Computed values

Task: estimate the r2SCAN+rVV10 result for one Xe atom in amorphous SiO2 of ordinary density, built by bond switching (at one cell's bottleneck, in a ring of 7 Si and 7 O atoms, centred 2.21 Å from the nearest atom of the undisturbed glass, closest contact Xe to O 2.74 Å, at the transition state) (remark: the glass is a bond-switching model).
Answer: highest harmonic frequency of the guest (host atoms fixed) 150 cm⁻¹ and 2nd highest harmonic vibrational wavenumber of the guest in the rigid glass 130 cm⁻¹

Q: What does r2SCAN+rVV10 give for one Ne atom in amorphous GeS2 (at one cell's bottleneck, centred 2.69 Å from the nearest atom of the undisturbed glass, closest contact Ne to S 2.78 Å, at the transition state) (remark: a learned potential made the glass; the top is approximate, as no saddle converged)?
A: The highest harmonic frequency of the guest (host atoms fixed) is 180 cm⁻¹ and the 2nd highest harmonic vibrational wavenumber of the guest in the rigid glass is 130 cm⁻¹.